formula & symmetry & system & theory & result \\
\hline
B2 MnNi & - & -1.6% uniaxial strain along [110] & r2SCAN+SOC & DOS near E$_F$ (about ±0.2 eV) 0.480 states/eV per atom; largest on-site spin moment 3.832 μ_B; maximum on-site orbital magnetic moment (absolute value) 0.048 μ_B \\
tetragonal Cu$_2$InO$_2$ScTe$_2$ & P4mm & at 5 GPa & r2SCAN & DOS near E$_F$ (about ±0.2 eV) 0.217 states/eV per atom \\